Calculated properties

We ran ωB97M-V/C-PCM//B3LYP-D4 on the wet-etch step in which HCl in water breaks the Al-O bond of the Al2O3 cluster model Al(OH)2(H2O)-OAl(OH)2(H2O) (3 further explicit waters, etchant at 1 mol/L, its parts already together, a path on which the metal first binds the new group) (remark: this method missed its lab check; the change with temperature is unreliable; the vibrations don't confirm a saddle; the metal has fewer neighbors than in many solids, so may react far more easily than its film; the metal may hold too few waters; ωB97M-V's barriers on metals are below measured ones; forms with a further bridge, which can be much lower, were left out) and found that its log10(k_Eyring/s⁻¹) per bond at 80 °C with 1 mol/L pre-associated etchant is 4.8. We ran r2SCAN-D4/SMD//B3LYP-D4 on the aqueous cleavage of the Sn-O bond of Sn(OH)2F-OSn(OH)3 (a cluster model of SnO2) by HCl (3 further explicit waters, etchant at 1 mol/L, its parts already together, a path on which the metal first binds the new group) (remark: this method missed its lab check; the change with temperature is unreliable; the metal has fewer neighbors than in many solids, so may react far more easily than its film; the metal may hold too few waters; ωB97M-V's barriers on metals are below measured ones; forms with a further bridge, which can be much lower, were left out) and found that its log10(k_Eyring/s⁻¹) per bond at 80 °C with 1 mol/L pre-associated etchant is 5.6. We ran LC-ωPBE-D3(BJ)/SMD//B3LYP-D4 on the wet-etch step in which aqueous HF2⁻ breaks the Si-Ge bond of the SiGe cluster model SiH2(OH)-Ge(SiH3)3 (3 further explicit waters, etchant at 1 mol/L, associative path) (remark: this method missed its lab check; the change with temperature is unreliable; rough, as its top isn't a saddle; ωB97M-V's barriers for Ge and SiGe are far above those from measured etch rates) and found that its per-bond log10 TST rate (rate in s⁻¹) for 1 M etchant at T = 80 °C is 3.5. When the aqueous HF2⁻ etch step that cleaves the Si-H bond of SiH(NH2)2-H (a cluster representing H-rich nitride or polysilazane) (3 further explicit waters, etchant at 1 mol/L, associative path) is calculated with PBE0-D3(BJ)/SMD//B3LYP-D4 (remark: this method missed its lab check; the change with temperature is unreliable; probably overstates the barrier, as another protonated group would leave first), the per-bond log10 TST rate (rate in s⁻¹) for 1 M etchant at T = 80 °C is 0.2. We ran ωB97M-V/C-PCM//B3LYP-D4 on the wet-etch step in which aqueous OH⁻ breaks the Si-O bond of the SiO2 cluster model SiF3-OSiH3 (2 further explicit waters, etchant at 1 mol/L, associative path) (remark: this method missed its lab check; the change with temperature is unreliable) and found that its per-bond log10 TST rate (rate in s⁻¹) for 1 M etchant at T = 80 °C is 1.6. When the aqueous cleavage of the Si-O bond of SiH(OSiH3)2-OSiH3 (a cluster model of hydrogen silsesquioxane) by HF2⁻ (3 further explicit waters, etchant at 1 mol/L, associative path) is calculated with LC-ωPBE-D3(BJ)/SMD//B3LYP-D4 (remark: this method missed its lab check; the change with temperature is unreliable), the per-bond log10 TST rate (rate in s⁻¹) for 1 M etchant at T = 80 °C is 3.0. When acid hydrolysis of the Al–Sb bond in the AlSb cluster model Al(OH)2(H2O)-SbH2 by aqueous H3O⁺ (3 further explicit waters, etchant at 1 mol/L, hydrolysis) is calculated with ωB97M-V/C-PCM//B3LYP-D4 (remark: this method missed its lab check; the change with temperature is unreliable; the metal has fewer neighbors than in many solids, so may react far more easily than its film; the metal may hold too few waters; ωB97M-V's barriers on metals are below measured ones), the per-bond log10 TST rate (rate in s⁻¹) for 1 M etchant at T = 80 °C is 8.5 and the per-bond log10 TST rate (rate in s⁻¹) for 1 M etchant at T = 160 °C is 7.6. We ran r2SCAN-D4/SMD//B3LYP-D4 on the SiF2-Si bond along an edge of a ten-atom silicon cage with H caps, as on Si(100), under aqueous H2O2/HF oxidation (3 further explicit waters, etchant at 1 mol/L, its parts already together, multistep oxidation) (remark: this method missed its lab check; the change with temperature is unreliable) and found that its log10(k_Eyring/s⁻¹) per bond at 80 °C with 1 mol/L pre-associated etchant is 6.3. We ran r2SCAN-D4/SMD//B3LYP-D4 on HO2⁻ oxidation of the Si–H bond in SiH(NH2)2-H in water (cluster model of H-rich nitride or polysilazane) (3 further explicit waters, etchant at 1 mol/L, multistep oxidation) (remark: this method missed its lab check; the change with temperature is unreliable; probably overstates the barrier, as another protonated group would leave first) and found that its per-bond log10 TST rate (rate in s⁻¹) for 1 M etchant at T = 80 °C is 3.8. When the aqueous cleavage of the Si-O bond of Si-OH at a corner of the cage Si4O6, whose other corners bear H (a cluster model of SiO2) by water (helped by H3PO4) (3 further explicit waters, etchant at 1 mol/L, associative path) is calculated with ωB97M-V/C-PCM//B3LYP-D4 (remark: this method missed its lab check; the change with temperature is unreliable; a structure keeps a stray imaginary mode), the per-bond log10 TST rate (rate in s⁻¹) for 1 M etchant at T = 80 °C is 1.3 and the per-bond log10 TST rate (rate in s⁻¹) for 1 M etchant at T = 160 °C is 1.4. When the aqueous cleavage of the Si-N bond of Si(OSi(OH)3)(OH)2-NHSiH3 (a cluster model of nitride with silica on it) by HF2⁻ with NH4⁺ (3 further explicit waters, etchant at 1 mol/L, its parts already together, associative path) is calculated with r2SCAN-D4/SMD//B3LYP-D4 (remark: this method missed its lab check; the change with temperature is unreliable; ωB97M-V's Si-N barriers are far below those from measured etch rates), the log10(k_Eyring/s⁻¹) per bond at 80 °C with 1 mol/L pre-associated etchant is 6.3. When acid hydrolysis of the Si–Ge bond in the SiGe cluster model Si(OH)3-GeH3 by aqueous H3O⁺ (3 further explicit waters, etchant at 1 mol/L, associative path) is calculated with r2SCAN-D4/SMD//B3LYP-D4 (remark: this method missed its lab check; the change with temperature is unreliable; probably too high, as the hydronium must stay beside the bond; ωB97M-V's barriers for Ge and SiGe are far above those from measured etch rates), the per-bond log10 TST rate (rate in s⁻¹) for 1 M etchant at T = 80 °C is -6.2 and the per-bond log10 TST rate (rate in s⁻¹) for 1 M etchant at T = 160 °C is -4.7. When H3O⁺-mediated hydrolysis of the Si–C bond of the SiC or SiCO model cluster SiF3-CH2CH2SiH3 in water (3 further explicit waters, etchant at 1 mol/L, associative path) is calculated with PBE0-D3(BJ)/SMD//B3LYP-D4 (remark: this method missed its lab check; the change with temperature is unreliable; probably too high, as the hydronium must stay beside the bond), the per-bond log10 TST rate (rate in s⁻¹) for 1 M etchant at T = 80 °C is -14.9 and the per-bond log10 TST rate (rate in s⁻¹) for 1 M etchant at T = 160 °C is -11.8. We ran r2SCAN-D4/SMD//B3LYP-D4 on Ti–O bond cleavage in Ti(OH)3-OTi(OH)3 (a cluster model of TiO2) by Cl⁻ in aqueous solution (3 further explicit waters, etchant at 1 mol/L, a path on which the metal first binds the new group) (remark: this method missed its lab check; the change with temperature is unreliable; the metal has fewer neighbors than in many solids, so may react far more easily than its film; the metal may hold too few waters; ωB97M-V's barriers on metals are below measured ones; forms with a further bridge, which can be much lower, were left out) and found that its per-bond log10 TST rate (rate in s⁻¹) for 1 M etchant at T = 80 °C is 2.7. We ran PBE0-D3(BJ)/SMD//B3LYP-D4 on the wet-etch step in which aqueous OH⁻ breaks the Ge-Si bond of the SiGe cluster model Ge(SiH3)(OH)2-SiH3 (4 further explicit waters, etchant at 1 mol/L, associative path) (remark: this method missed its lab check; the change with temperature is unreliable; ωB97M-V's barriers for Ge and SiGe are far above those from measured etch rates) and found that its per-bond log10 TST rate (rate in s⁻¹) for 1 M etchant at T = 80 °C is 0.4. When the aqueous cleavage of the Si-O bond of Si(OH)3-OGe(OH)3 (a cluster model of SiGe's oxide) by HF2⁻ with NH4⁺ (3 further explicit waters, etchant at 1 mol/L, its parts already together, associative path) is calculated with LC-ωPBE-D3(BJ)/SMD//B3LYP-D4 (remark: this method missed its lab check; the change with temperature is unreliable), the log10(k_Eyring/s⁻¹) per bond at 80 °C with 1 mol/L pre-associated etchant is 4.0. We ran ωB97M-V/C-PCM//B3LYP-D4 on the aqueous cleavage of the Si-Si bond of SiH(SiH3)(OH)-SiH3 (a cluster model of silicon) by HF with H3O⁺ (3 further explicit waters, etchant at 1 mol/L, its parts already together, associative path) (remark: this method missed its lab check; the change with temperature is unreliable) and found that its log10(k_Eyring/s⁻¹) per bond at 80 °C with 1 mol/L pre-associated etchant is -8.2. We ran PBE0-D3(BJ)/SMD//B3LYP-D4 on the acidic hydrolysis of the Si-Si bond of SiH(SiH3)F-SiH3 (Si cluster model) by H3O⁺(aq) (3 further explicit waters, etchant at 1 mol/L, associative path) (remark: this method missed its lab check; the change with temperature is unreliable; probably too high, as the hydronium must stay beside the bond) and found that its per-bond log10 TST rate (rate in s⁻¹) for 1 M etchant at T = 80 °C is -11.6 and its per-bond log10 TST rate (rate in s⁻¹) for 1 M etchant at T = 160 °C is -9.1. We ran ωB97M-V/SMD//B3LYP-D4 on H3PO4-assisted hydrolysis of the Si–O bond in Si(OH)3-OTi(OH)3 (titanium silicate cluster model) in aqueous solution (3 further explicit waters, etchant at 1 mol/L, associative path) (remark: this method missed its lab check; the metal has fewer neighbors than in many solids, so may react far more easily than its film; the metal may hold too few waters; forms with a further bridge, which can be much lower, were left out) and found that its per-bond log10 TST rate (rate in s⁻¹) for 1 M etchant at T = 25 °C is -1.5. When the acidic hydrolysis of the Si-Si bond of Si(SiH3)2F-SiH3 (Si cluster model) by H3O⁺(aq) (3 further explicit waters, etchant at 1 mol/L, associative path) is calculated with ωB97M-V/C-PCM//B3LYP-D4 (remark: this method missed its lab check; the change with temperature is unreliable; probably too high, as the hydronium must stay beside the bond), the per-bond log10 TST rate (rate in s⁻¹) for 1 M etchant at T = 80 °C is -18.2 and the per-bond log10 TST rate (rate in s⁻¹) for 1 M etchant at T = 160 °C is -14.5. When aqueous oxidation of an edge Si(OH)F-Si linkage in an H-terminated 10-atom Si cluster that represents the (100) surface, by H2O2 in the presence of the F⁻ ion (3 further explicit waters, etchant at 1 mol/L, its parts already together, multistep oxidation) is calculated with PBE0-D3(BJ)/SMD//B3LYP-D4 (remark: this method missed its lab check; the change with temperature is unreliable), the log10(k_Eyring/s⁻¹) per bond at 80 °C with 1 mol/L pre-associated etchant is 5.6. We ran r2SCAN-D4/SMD//B3LYP-D4 on the Si–F bond-breaking reaction in the aqueous acid hydrolysis of Si(OH)3-F by H3O⁺ (6 further explicit waters, etchant at 1 mol/L, associative path) (remark: this method missed its lab check; the change with temperature is unreliable; probably too high, as the hydronium must stay beside the bond) and found that its per-bond log10 TST rate (rate in s⁻¹) for 1 M etchant at T = 80 °C is 1.4 and its per-bond log10 TST rate (rate in s⁻¹) for 1 M etchant at T = 160 °C is 1.4. We ran LC-ωPBE-D3(BJ)/SMD//B3LYP-D4 on the aqueous cleavage of the Sn-O bond of SnF3-OSn(OH)3 (a cluster model of SnO2) by HF with H3O⁺ (3 further explicit waters, etchant at 1 mol/L, its parts already together, a path on which the metal first binds the new group) (remark: this method missed its lab check; the change with temperature is unreliable; the metal has fewer neighbors than in many solids, so may react far more easily than its film; the metal may hold too few waters; ωB97M-V's barriers on metals are below measured ones; forms with a further bridge, which can be much lower, were left out) and found that its log10(k_Eyring/s⁻¹) per bond at 80 °C with 1 mol/L pre-associated etchant is 2.9. When the aqueous cleavage of the Si-O bond of Si(OSiH3)(OH)2-OSiH3 (a cluster model of SiO2) by HF2⁻ (2 further explicit waters, etchant at 1 mol/L, associative path) is calculated with LC-ωPBE-D3(BJ)/SMD//B3LYP-D4 (remark: this method missed its lab check; the change with temperature is unreliable), the per-bond log10 TST rate (rate in s⁻¹) for 1 M etchant at T = 80 °C is 3.8.